First-principles data

HSE06+BSE predicts that tetragonal CClN (space group I4mm) (at 1.5 GPa) has a binding energy of the lowest Q = 0 exciton of 2.946 eV, a lowest bright exciton energy of 4.782 eV and a refractive index at 589 nm including excitonic effects of 1.729.
HSE06+BSE gives rhombohedral strontium hexafluorotitanate (SrTiF6) (space group R-3m) (on the lattice of SrCrF6) a binding energy of the lowest Q = 0 exciton of 2.865 eV, a lowest bright exciton energy of 4.565 eV and a refractive index at 589 nm including excitonic effects of 1.678.
G0W0+BSE gives 2H-CuAlO2 (space group P63/mmc) (+0.8% uniaxial strain along [11-20]) (remark: doubtful: the reference from which the result counts may be unsound) a binding energy of the lowest Q = 0 exciton of 0.574 eV.
G0W0+BSE gives rhombohedral CaSnC2O6 (space group R-3) a binding energy of the lowest Q = 0 exciton of 0.952 eV, a lowest bright exciton energy of 5.195 eV and a refractive index at 589 nm including excitonic effects of 1.911.